When the O self-interstitial adjacent to a H interstitial defect in β-gallium oxide (total spin moment of 1 μB in the 0 charge state and 0 μB in the -1 charge state, with a metastable structure in the 0 charge state) is calculated with HISS (remark: one charge is never the lowest (negative U); the host also self-traps holes; such barriers missed their lab check, and real ones can be far lower), the Marcus barrier for hole capture in charge state -1 is 0.00 eV. When interstitial hydrogen near the 4H-SiC(11-20)/SiO2 interface (depth of 0.1 Å in amorphous SiO2 from interface 1, 1 C neighbor(s) in charge state +1, 2 Si neighbor(s) in charge state -1) is calculated with HISS (remark: one site in one model; its depth differs with its charge; the same calculation in HSE06 missed its lab check), the ε(0/-1) − E_VBM, 4H-SiC is 2.88 eV. We ran DD-PBE0 on HSE06 geometries on a Mg interstitial defect in diamond cubic silicon (charge +1, spin 1/2, about Td symmetry, nucleus: Si with 4 Si at 2.35 to 2.36 Å, 9.74 Å from the atom with the most spin, mean of 12 alike) (remark: probably depends on the cell's size; sensitive to the k-mesh; the isotropic part lacks core polarization) and found that its ²⁹Si isotropic hyperfine coupling constant is -3.91 MHz and its ²⁹Si anisotropic hyperfine parameter b (with A∥ = a + 2b) is -0.26 MHz. We ran RPBE ΔSCF on r²SCAN+rVV10 geometries on a Cl atom (bonded to Mo, and to Ir of the surface; Cl-Mo 2.64 Å, Cl-surface Ir 2.43 Å) of intact adsorbed MoOCl4 on p(2×2)-O/Ir(111) (0.25 ML, fcc hollow) (adsorbed at a surface density of 0.98 × 10¹⁴ per cm²) (remark: its lab check passed, but had no case like this; at best metastable, as a reacted form is lower) and found that its EB(Cl 2p3/2) (EF = 0, calibrated to one experimental line) is 197.90 eV. When the etch step (*Ge)SiHF2 → *GeF + SiHF(g) (SiHF leaving) on Ge(111), with one H on each top Ge atom (1.25 nm² cell) is calculated with rev-vdW-DF2//r²SCAN+rVV10 (remark: r2SCAN+rVV10 missed its lab check on desorption), the ΔEr (final state: separated products) is 3.31 eV. When a surface Si atom (bonded to 6 Ni, and to Hf of the adsorbate; 1.4 Å below the adsorbate-free surface's top heavy atom) beside reacted HfI4 (split into HfI2 (on Ni and Si), I (on Ni) and I (on Si)) on bare NiSi(010), in the setting Pnma, whose b is the shortest axis (coverage 0.89 per nm²) is calculated with r²SCAN on r²SCAN+rVV10 geometries (remark: the thin slab distorts; the surface is metastable, as it has a lower form; other products may be lower), the Bader effective charge of silicon in the ground state is 0.33 e and the atoms-in-molecules (AIM) charge on Si with the core vacancy present and its charge counted is -0.45 e. We ran HSE06 (relaxed in HSE06) on a substitutional fluorine impurity (F_O) in an amorphous oxide of In and Zn in the atomic ratio 5:1 (site: O, original bonds: O–In 2.04 Å, O–In 2.11 Å, O–In 2.15 Å) (remark: a learned potential made the glass; not checked against measurements; one site in one model) and found that its Fermi level, counted upwards from the conduction band minimum, at which the ion takes two electrons and parts into a neutral O vacancy and a distant ion (charge +1) is 0.88 eV. We ran RPBE on rescaled rev-vdW-DF2 geometries on nitrogen in-diffusion at Mo(100) (initial state: most stable subsurface site down to 2.15 Å, final state: most stable site 2.15–4.3 Å deep, moving atom: the most weakly adsorbed of 4 N per cell (5.0 nm⁻²), others remain adsorbed) (remark: not checked against measurements) and found that its overall energy barrier without zero-point correction is 1.67 eV.